Calculated properties

We ran HSE06 ΔSCF on a Hf atom (bonded to 7 O at 2.09 to 2.34 Å; 4.9 Å into the amorphous HfO2 from the SiO2/HfO2 interface nearest the channel's upper face) in a stack of Si(001)/SiO2/HfO2 structure with aluminum incorporated in the gate dielectric (remark: atoms' shifts narrowly missed their lab check; one small model of the interface; a final state kept from drawing electrons into an empty level; the frozen core made Hf's shifts 21% too large in test molecules) and found that its core-level Hf 4f binding-energy shift (relative to the mean line inside the amorphous HfO2) is 0.06 eV.
When a Hf atom (bonded to 6 O at 2.05 to 2.10 Å; 2.3 Å from the defect's centre; 4.2 Å into the orthorhombic Hf0.5Zr0.5O2 from the interface) at an O vacancy (charge +2; 3.0 Å into the orthorhombic Hf0.5Zr0.5O2 from the interface) in a stack of o-Hf0.5Zr0.5O2(100) on a-SiO2 is calculated with HSE06 ΔSCF (remark: atoms' shifts narrowly missed their lab check; one small model of the interface; the alloy is an ordered stand-in; the frozen core made Hf's shifts 21% too large in test molecules), the core-level Hf 4f binding-energy shift (relative to the same atom without the defect) is 0.49 eV.
We ran HSE06 ΔSCF on a Hf atom (bonded to 6 O at 2.02 to 2.29 Å; 2.2 Å from the defect's centre; 5.0 Å into the amorphous HfO2 from the interface) at an O vacancy (charge +2; 5.8 Å into the amorphous HfO2 from the interface) in a stack of amorphous InGa3Zn2O8 with an amorphous HfO2 overlayer (remark: atoms' shifts narrowly missed their lab check; one small model of the interface; the frozen core made Hf's shifts 21% too large in test molecules) and found that its core-level Hf 4f binding-energy shift (relative to the same atom without the defect) is 0.59 eV.
When a pair made of a nitrogen-on-oxygen substitution and the oxygen vacancy in ordered Hf0.5Zr0.5O2 (space group Pc) (polar orthorhombic phase, Hf and Zr in alternate (001) planes, charge +3, on the O site with 2 Hf at 2.04 to 2.14 Å and 1 Zr at 2.17 Å and the O site with 2 Zr at 2.03 to 2.16 Å and 1 Hf at 2.13 Å, atom: Hf with 5 O at 2.05 to 2.10 Å and 1 N at 2.17 Å, 2.2 Å from the defect) is calculated with PBEsol ΔSCF on r2SCAN geometries (remark: such values missed their lab check, which had only other elements; the frozen core may make Hf's shifts 10 to 20% too large), the core-level Hf 4f binding-energy shift (relative to the perfect crystal) is 0.27 eV.
We ran r2SCAN ΔSCF on HSE06 geometries on a Hf atom (bonded to 5 O at 1.94 to 2.19 Å and 1 F at 2.33 Å; bonded to the added F; 1.4 Å into the amorphous HfO2 from the interface) at an O vacancy with added F (charge +1; 0.1 Å into the amorphous HfO2 from the interface) in a stack of amorphous SiO2 with an amorphous HfO2 overlayer (remark: atoms' shifts narrowly missed their lab check; one small model of the interface; the frozen core made Hf's shifts 21% too large in test molecules) and found that its core-level Hf 4f binding-energy shift (relative to the mean line inside the amorphous HfO2 without the defect) is 0.33 eV.
We ran HSE06 ΔSCF on a Hf atom (bonded to 6 O at 2.02 to 2.27 Å and 1 F at 2.19 Å; bonded to the added F; 2.2 Å into the amorphous HfO2 from the interface) at an O vacancy with added 2 F (charge +2; 0.9 Å into the amorphous HfO2 from the interface) in a stack of amorphous HfO2 on amorphous InGaZnO4 (remark: atoms' shifts narrowly missed their lab check; one small model of the interface; includes a wider rearrangement of the stack; atoms move off their sites; the frozen core made Hf's shifts 21% too large in test molecules) and found that its core-level Hf 4f binding-energy shift (relative to the mean line inside the amorphous HfO2 without the defect) is 0.28 eV.
When a Hf atom (bonded to 6 O at 2.02 to 2.54 Å; 2.1 Å from the defect's centre; 4.7 Å into the amorphous HfO2 from the interface) at an O vacancy (charge +1; spin moment 1 μB; 3.1 Å into the amorphous HfO2 from the interface) in a stack of amorphous Al2O3 with an amorphous HfO2 overlayer is calculated with HSE06 ΔSCF (remark: atoms' shifts narrowly missed their lab check; one small model of the interface; the mean of any spin-split line; includes a move of the unpaired electrons, which photoemission may not show; the frozen core made Hf's shifts 21% too large in test molecules), the core-level Hf 4f binding-energy shift (relative to the mean line inside the amorphous HfO2 without the defect) is 0.20 eV.
We ran HSE06 ΔSCF on r2SCAN geometries on a pair made of a hafnium-on-silicon substitution and a phosphorus-on-silicon substitution in α-quartz SiO2 (charge +1, atom: Hf with 4 O at 1.90 to 2.00 Å, part of the defect) (remark: such values missed their lab check, which had only other elements; the frozen core may make Hf's shifts 10 to 20% too large) and found that its core-level Hf 4f binding-energy shift (relative to Hf on Si's site at charge 0) is 1.26 eV.
When a Hf atom (bonded to 6 O at 2.05 to 2.20 Å and 1 Mo at 3.52 Å; 2.7 Å into the monoclinic HfO2(010) from the electrode's outer plane) in a stack of monoclinic HfO2(010) film with Mo(110) top and bottom electrodes and 5.6 × 10¹⁴ cm⁻² of extra oxygen is calculated with r2SCAN ΔSCF (remark: atoms' shifts narrowly missed their lab check; one small model of the interface; a final state screened by an electron from the metal, up to 1 eV under the poorly screened one; the shift's zero is unsure by a few tenths of an eV; the frozen core made Hf's shifts 21% too large in test molecules), the core-level Hf 4f binding-energy shift (relative to the mean line 3 to 5.5 Å from the metal in the monoclinic HfO2(010)) is -0.49 eV.
When Ca on Hf's site in monoclinic HfO2 (space group P21/c) (charge -2, atom: Hf with 7 O at 2.00 to 2.26 Å, 3.3 Å from the defect) is calculated with HSE06 ΔSCF on r2SCAN geometries (remark: such values missed their lab check, which had only other elements; the frozen core may make Hf's shifts 10 to 20% too large), the core-level Hf 4f binding-energy shift (relative to the perfect crystal) is -0.62 eV.
When a Hf atom (bonded to 5 O at 1.94 to 2.11 Å; 2.0 Å into the amorphous HfO2 from the interface) in a stack of HfO2 on the In-terminated InAs(001) surface is calculated with PBEsol ΔSCF on HSE06 geometries (remark: atoms' shifts narrowly missed their lab check; one small model of the interface; the frozen core made Hf's shifts 21% too large in test molecules), the core-level Hf 4f binding-energy shift (relative to the mean line inside the amorphous HfO2) is -0.43 eV, the initial-state part of the Hf 4f shift (relative to the mean line inside the amorphous HfO2) is -0.43 eV and the final-state (screening) part of the Hf 4f shift (relative to the mean line inside the amorphous HfO2) is 0.00 eV.
When a Hf atom (bonded to 6 O at 2.02 to 2.43 Å and 1 F at 2.09 Å; bonded to the added F; 0.7 Å into the amorphous HfO2 from the interface) at an O vacancy with added 2 F (charge 0; 0.8 Å into the amorphous In2O3 from the interface) in a stack of amorphous HfO2 on amorphous In2O3 is calculated with r2SCAN ΔSCF on HSE06 geometries (remark: atoms' shifts narrowly missed their lab check; one small model of the interface; the frozen core made Hf's shifts 21% too large in test molecules), the core-level Hf 4f binding-energy shift (relative to the mean line inside the amorphous HfO2 without the defect) is 0.17 eV.
We ran PBEsol ΔSCF on HSE06 geometries on a Hf atom (bonded to 6 O at 2.03 to 2.13 Å; 4.1 Å into the amorphous HfO2 from the interface) in a stack of HfO2 on GaAs(110) (remark: atoms' shifts narrowly missed their lab check; one small model of the interface; the frozen core made Hf's shifts 21% too large in test molecules) and found that its core-level Hf 4f binding-energy shift (relative to the mean line inside the amorphous HfO2) is -0.30 eV, its initial-state part of the Hf 4f shift (relative to the mean line inside the amorphous HfO2) is -0.27 eV and its final-state (screening) part of the Hf 4f shift (relative to the mean line inside the amorphous HfO2) is -0.03 eV.
When a Hf atom (bonded to 6 O at 2.04 to 2.36 Å and 1 Pt at 2.73 Å; 2.5 Å into the monoclinic HfO2(010) from the electrode's outer plane) in a stack of monoclinic HfO2(010) between Pt(111) electrodes is calculated with PBEsol ΔSCF on r2SCAN geometries (remark: atoms' shifts narrowly missed their lab check; one small model of the interface; the shift's zero is unsure by a few tenths of an eV; the frozen core made Hf's shifts 21% too large in test molecules), the core-level Hf 4f binding-energy shift (relative to the mean line 3 to 5.5 Å from the metal in the monoclinic HfO2(010)) is -0.30 eV, the initial-state part of the Hf 4f shift (relative to the mean line 3 to 5.5 Å from the metal in the monoclinic HfO2(010)) is 0.22 eV and the final-state (screening) part of the Hf 4f shift (relative to the mean line 3 to 5.5 Å from the metal in the monoclinic HfO2(010)) is -0.52 eV.
We ran LAK ΔSCF on r2SCAN geometries on a Hf atom (bonded to 5 O at 2.09 to 2.15 Å and 2 Ru at 2.86 to 3.27 Å; 2.0 Å from the defect's centre; 2.6 Å into the amorphous HfO2 from the electrode's outer plane) at an O vacancy (2.2 Å into the amorphous HfO2 from the electrode's outer plane) in a stack of metal-insulator-metal structure with Ru(0001) electrodes and an amorphous HfO2 dielectric (remark: atoms' shifts narrowly missed their lab check; one small model of the interface; the stack has a lower, rebuilt form; includes a wider rearrangement of the stack; a final state screened by an electron from the metal, up to 1 eV under the poorly screened one; the frozen core made Hf's shifts 21% too large in test molecules) and found that its core-level Hf 4f binding-energy shift (relative to the same atom without the defect) is -0.03 eV.
We ran r2SCAN ΔSCF on HSE06+D3(BJ) geometries on a Hf atom (bonded to 6 O at 2.05 to 2.23 Å; 2.4 Å from the defect's centre; 5.5 Å into the amorphous HfO2 from the interface) at an O vacancy (charge +2; 6.1 Å into the amorphous HfO2 from the interface) in a stack of amorphous HfO2 on monolayer MoS2 (remark: atoms' shifts narrowly missed their lab check; one small model of the interface; includes a wider rearrangement of the stack; the frozen core made Hf's shifts 21% too large in test molecules) and found that its core-level Hf 4f binding-energy shift (relative to the mean line inside the amorphous HfO2 without the defect) is 0.92 eV.
When a Hf atom (bonded to 7 O at 2.05 to 2.37 Å; 1.4 Å into the amorphous HfO2 from the interface) in a stack of amorphous In3GaZn2O8 with an amorphous HfO2 overlayer is calculated with r2SCAN ΔSCF on HSE06 geometries (remark: atoms' shifts narrowly missed their lab check; one small model of the interface; the frozen core made Hf's shifts 21% too large in test molecules), the core-level Hf 4f binding-energy shift (relative to the mean line inside the amorphous HfO2) is 0.21 eV.
When a Hf atom (bonded to 7 O at 2.05 to 2.31 Å; 0.5 Å into the amorphous HfO2 from the interface) in a stack of amorphous InGaZn4O7 with an amorphous HfO2 overlayer is calculated with r2SCAN ΔSCF on HSE06 geometries (remark: atoms' shifts narrowly missed their lab check; one small model of the interface; the frozen core made Hf's shifts 21% too large in test molecules), the core-level Hf 4f binding-energy shift (relative to the mean line inside the amorphous HfO2) is -0.26 eV.
When a Hf atom (bonded to 5 O at 1.96 to 2.29 Å, 1 H at 2.07 Å and 1 N at 2.29 Å; bonded to the added H; 2.5 Å into the monoclinic HfO2(010) from the electrode's outer plane) at interstitial H (1.7 Å into the monoclinic HfO2(010) from the electrode's outer plane) in a stack of TiN(001)–monoclinic HfO2(010)–TiN(001) sandwich structure is calculated with LAK ΔSCF on r2SCAN geometries (remark: atoms' shifts narrowly missed their lab check; one small model of the interface; the stack has a lower, rebuilt form; includes a wider rearrangement of the stack; atoms move off their sites; without the defect, a final state screened by an electron from the metal, up to 1 eV under the poorly screened one; a final state screened by an electron from the metal, up to 1 eV under the poorly screened one; the frozen core made Hf's shifts 21% too large in test molecules), the core-level Hf 4f binding-energy shift (relative to the same atom without the defect) is 0.62 eV.
We ran r2SCAN ΔSCF on HSE06+D3(BJ) geometries on a Hf atom (bonded to 6 O at 1.95 to 2.43 Å; 2.0 Å from the defect's centre; 2.2 Å into the amorphous HfO2 from the interface) at an O dangling bond (backed by two Hf) (charge -1; 1.2 Å into the amorphous HfO2 from the interface) in a stack of a-HfO2/1L-WS2 heterostructure (remark: atoms' shifts narrowly missed their lab check; one small model of the interface; the frozen core made Hf's shifts 21% too large in test molecules) and found that its core-level Hf 4f binding-energy shift (relative to the mean line inside the amorphous HfO2 without the defect) is -0.58 eV.
We ran r2SCAN ΔSCF on a Hf atom (bonded to 4 O at 1.99 to 2.44 Å and 3 W at 2.92 to 3.69 Å; 2.7 Å into the amorphous HfO2 from the electrode's outer plane) in a stack of metal-insulator-metal structure with W(110) electrodes and an amorphous HfO2 dielectric (remark: atoms' shifts narrowly missed their lab check; one small model of the interface; the stack has a lower, rebuilt form; a final state screened by an electron from the metal, up to 1 eV under the poorly screened one; the shift's zero is unsure by a few tenths of an eV; the frozen core made Hf's shifts 21% too large in test molecules) and found that its core-level Hf 4f binding-energy shift (relative to the mean line 3 to 5.5 Å from the metal in the amorphous HfO2) is -0.77 eV.